rhombohedral BaTl₂S₂ in R3̄m, In at the Tl position (InTl), 1 out of 14
functional: HSE06
computed width of the largest electronic gap close to E_F: 2.119 eV
computed energy gap between occupied and unoccupied states: 2.119 eV

orthorhombic SrThBr₆ in Pmma, two-dimensional (2D) nanosheet, thickness 1 layer
functional: r²SCAN+rVV10
remark: doubtful: it includes the strain energy of another functional's geometry
formation enthalpy: -2.31 eV/atom